Calculated properties

[HSE06+D3(BJ)//r2SCAN+rVV10] 6-atom palladium nucleus on the surface of monolayer MoS2, no chemical reaction with the support (remark: the same calculation in r2SCAN+rVV10 missed its lab check): energy of the heaped or upright form less the flat-lying form = 0.13 eV
[r2SCAN+rVV10] Sb cluster of 4 atoms on the Si(111) surface, each top Si site bearing a single CH3, no chemical reaction with the support (remark: this method missed its lab check): energy of the heaped or upright form less the flat-lying form = -1.69 eV